DFT results

chlorine diffusion along the CSL heterointerface of Mo(110) and N-terminated TaN(0001) in the WC structure, matched at 15:14 surface cells, rotated by 0.4°, TaN strained by 1.4% and -0.7% by RPBE (remark: the same calculation in r2SCAN missed its lab check; an idealized interface) → energy penalty for substitutional occupancy by Cl relative to its most stable state there 0.00 eV, energy of substitutional Cl paired with an Mo-site vacancy, relative to the lowest-energy Cl state there 0.78 eV, energy of the Cl interstitial/interstitialcy relative to the lowest-energy Cl configuration there 1.07 eV